First-principles data

compound & system & functional & remark & result \\
\hline
H/4H-SiC(0001) at a coverage of one H on every surface Si site & etch step (*C)3SiF + HF(g) + H2O(g) → (*C)2SiF2 + *CH + H2O(g) (HF breaking the Si-C back bond, with H2O as the proton's relay), 0.98 nm² cell & r2SCAN+rVV10 & on the hexagonally stacked one of this polytype's two terraces & vacuum-referenced highest occupied eigenvalue of the slab prior to the step -6.31 eV; energy of the lowest unoccupied state of the initial slab, referenced to vacuum -3.49 eV; vacuum-referenced energy of the slab's highest occupied state after reaction and desorption of any volatile product -6.38 eV; E$_{LUMO}$ of the reacted slab (E$_{vac}$ = 0, any gas product removed) -3.60 eV \\
Si$_{36}$N$_{22}$C$_{28}$H$_{54}$ model of a-SiCN:H at 39 at% H & reaction Si-C + NH3 → Si-NH2 + H-C of one molecule with one Si-C bond, at one 1.9 Å bond picked as typical, with the attacked Si bonded to 1 N and 3 C, and the leaving C to 1 H and 3 Si at angles of 104°, 110° and 121° to the bond, at the transition state & r2SCAN+rVV10 & the glass is a bond-switching model & imaginary-mode wavenumber with the rest of the host held rigid 698 cm-1; Si–C distance (attacked atom to leaving atom) 2.35 angstrom; separation between the Si under attack and the incoming molecule's N 1.83 angstrom; distance between the attacking molecule's nitrogen and the transferring hydrogen 1.55 angstrom; d(C_leaving–H_transferred) 1.23 angstrom \\